Relaxed structures from a DFT study of monolayer GaSe-type AlS on a polar monolayer of α-In2Se3-type Ga2S3; 1×1 on 1×1 cells, the polar layer strained to fit

They can include metastable forms, forms that only their symmetry keeps from distorting, and reference structures, such as a clean host or a free molecule. Many lattices were held, and may come from another functional.

A free-standing sheet (2 Ga and 3 S atoms), relaxed in rev-vdW-DF2:
5
Lattice="3.0885 -1.7832 0 3.0885 1.7832 0 0 0 20" pbc="T T F"
S 0 0 6.995
Ga 2.059 0 8.079
S 2.059 0 10.287
Ga 4.118 0 11.84
S 0 0 13.004

A free-standing sheet (2 Al, 2 Ga and 5 S atoms), loosely relaxed in rev-vdW-DF2:
9
Lattice="3.0885 -1.7832 0 3.0885 1.7832 0 0 0 28" pbc="T T F"
S 4.118 0 6.789
Ga 0 0 7.874
S 0 0 10.082
Ga 2.059 0 11.634
S 4.118 0 12.801
S 4.118 0 16.498
Al 0 0 17.567
Al 0 0 20.157
S 4.118 0 21.226

A free-standing sheet (2 Al, 2 Ga and 5 S atoms), loosely relaxed in rev-vdW-DF2:
9
Lattice="3.0885 -1.7832 0 3.0885 1.7832 0 0 0 28" pbc="T T F"
S 4.118 0 7.074
Ga 0 0 8.158
S 0 0 10.367
Ga 2.059 0 11.919
S 4.118 0 13.084
S 2.059 0 16.225
Al 4.118 0 17.293
Al 4.118 0 19.883
S 2.059 0 20.952

A free-standing sheet (2 Al, 2 Ga and 5 S atoms), loosely relaxed in rev-vdW-DF2:
9
Lattice="3.0885 -1.7832 0 3.0885 1.7832 0 0 0 28" pbc="T T F"
S 4.118 0 7.09
Ga 0 0 8.174
S 0 0 10.383
Ga 2.059 0 11.935
S 4.118 0 13.1
S 0 0 16.205
Al 2.059 0 17.273
Al 2.059 0 19.864
S 0 0 20.933

A free-standing sheet (2 Al, 2 Ga and 5 S atoms), loosely relaxed in rev-vdW-DF2:
9
Lattice="3.0885 -1.7832 0 3.0885 1.7832 0 0 0 28" pbc="T T F"
S 4.118 0 7.074
Ga 0 0 8.158
S 0 0 10.367
Ga 2.059 0 11.919
S 4.118 0 13.084
S 2.059 0 16.225
Al 0 0 17.294
Al 0 0 19.884
S 2.059 0 20.953

A free-standing sheet (2 Al, 2 Ga and 5 S atoms), loosely relaxed in rev-vdW-DF2:
9
Lattice="3.0885 -1.7832 0 3.0885 1.7832 0 0 0 28" pbc="T T F"
S 4.118 0 6.791
Ga 0 0 7.875
S 0 0 10.084
Ga 2.059 0 11.636
S 4.118 0 12.803
S 4.118 0 16.496
Al 2.059 0 17.565
Al 2.059 0 20.154
S 4.118 0 21.223

A free-standing sheet (2 Al, 2 Ga and 5 S atoms), relaxed in r2SCAN+rVV10:
9
Lattice="3.0805 -1.7785 0 3.0805 1.7785 0 0 0 28" pbc="T T F"
S 4.107 0 7.099
Ga 0 0 8.16
S 0 0 10.348
Ga 2.054 0 11.897
S 4.107 0 13.04
S 0 0 16.247
Al 4.107 0 17.295
Al 4.107 0 19.884
S 0 0 20.933

A free-standing sheet (2 Al, 2 Ga and 5 S atoms), loosely relaxed in rev-vdW-DF2:
9
Lattice="3.0885 -1.7832 0 3.0885 1.7832 0 0 0 28" pbc="T T F"
S 2.059 0 7.066
Ga 0 0 8.23
S 4.118 0 9.782
Ga 4.118 0 11.991
S 2.059 0 13.075
S 4.118 0 16.235
Al 0 0 17.304
Al 0 0 19.894
S 4.118 0 20.963

A free-standing sheet (2 Al, 2 Ga and 5 S atoms), loosely relaxed in rev-vdW-DF2:
9
Lattice="3.0885 -1.7832 0 3.0885 1.7832 0 0 0 28" pbc="T T F"
S 2.059 0 6.779
Ga 0 0 7.943
S 4.118 0 9.496
Ga 4.118 0 11.704
S 2.059 0 12.79
S 2.059 0 16.511
Al 4.118 0 17.58
Al 4.118 0 20.17
S 2.059 0 21.238

A free-standing sheet (2 Al, 2 Ga and 5 S atoms), loosely relaxed in rev-vdW-DF2:
9
Lattice="3.0885 -1.7832 0 3.0885 1.7832 0 0 0 28" pbc="T T F"
S 2.059 0 6.78
Ga 0 0 7.944
S 4.118 0 9.496
Ga 4.118 0 11.704
S 2.059 0 12.79
S 2.059 0 16.51
Al 0 0 17.58
Al 0 0 20.169
S 2.059 0 21.238

A free-standing sheet (2 Al, 2 Ga and 5 S atoms), loosely relaxed in rev-vdW-DF2:
9
Lattice="3.0885 -1.7832 0 3.0885 1.7832 0 0 0 28" pbc="T T F"
S 2.059 0 7.074
Ga 0 0 8.238
S 4.118 0 9.791
Ga 4.118 0 11.999
S 2.059 0 13.084
S 0 0 16.224
Al 4.118 0 17.294
Al 4.118 0 19.884
S 0 0 20.953

A free-standing sheet (2 Al, 2 Ga and 5 S atoms), loosely relaxed in rev-vdW-DF2:
9
Lattice="3.0885 -1.7832 0 3.0885 1.7832 0 0 0 28" pbc="T T F"
S 2.059 0 7.061
Ga 0 0 8.224
S 4.118 0 9.777
Ga 4.118 0 11.985
S 2.059 0 13.07
S 4.118 0 16.242
Al 2.059 0 17.31
Al 2.059 0 19.9
S 4.118 0 20.969

A free-standing sheet (2 Al, 2 Ga and 5 S atoms), relaxed in r2SCAN+rVV10:
9
Lattice="3.0805 -1.7785 0 3.0805 1.7785 0 0 0 28" pbc="T T F"
S 2.054 0 7.09
Ga 0 0 8.233
S 4.107 0 9.783
Ga 4.107 0 11.971
S 2.054 0 13.03
S 0 0 16.258
Al 2.054 0 17.306
Al 2.054 0 19.895
S 0 0 20.944

A free-standing sheet (2 Al, 2 Ga and 5 S atoms), relaxed in rev-vdW-DF2:
9
Lattice="3.0885 -1.7832 0 3.0885 1.7832 0 0 0 28" pbc="T T F"
S 4.118 0 7.083
Ga 0 0 8.167
S 0 0 10.376
Ga 2.059 0 11.928
S 4.118 0 13.093
S 0 0 16.213
Al 4.118 0 17.282
Al 4.118 0 19.872
S 0 0 20.941

A free-standing sheet (2 Al, 2 Ga and 5 S atoms), relaxed in rev-vdW-DF2:
9
Lattice="3.0885 -1.7832 0 3.0885 1.7832 0 0 0 28" pbc="T T F"
S 2.059 0 7.071
Ga 0 0 8.234
S 4.118 0 9.787
Ga 4.118 0 11.995
S 2.059 0 13.08
S 0 0 16.229
Al 2.059 0 17.298
Al 2.059 0 19.888
S 0 0 20.957

A free-standing sheet (2 Ga and 3 S atoms), relaxed in optB86b-vdW:
5
Lattice="3.0843 -1.7807 0 3.0843 1.7807 0 0 0 20" pbc="T T F"
S 0 0 6.996
Ga 2.056 0 8.081
S 2.056 0 10.287
Ga 4.112 0 11.839
S 0 0 13.003

A free-standing sheet (2 Al, 2 Ga and 5 S atoms), relaxed in optB86b-vdW:
9
Lattice="3.0843 -1.7807 0 3.0843 1.7807 0 0 0 28" pbc="T T F"
S 4.112 0 7.077
Ga 0 0 8.163
S 0 0 10.369
Ga 2.056 0 11.921
S 4.112 0 13.086
S 0 0 16.213
Al 4.112 0 17.285
Al 4.112 0 19.875
S 0 0 20.947

A free-standing sheet (2 Al, 2 Ga and 5 S atoms), relaxed in optB86b-vdW:
9
Lattice="3.0843 -1.7807 0 3.0843 1.7807 0 0 0 28" pbc="T T F"
S 2.056 0 7.066
Ga 0 0 8.23
S 4.112 0 9.782
Ga 4.112 0 11.988
S 2.056 0 13.074
S 0 0 16.228
Al 2.056 0 17.3
Al 2.056 0 19.89
S 0 0 20.962
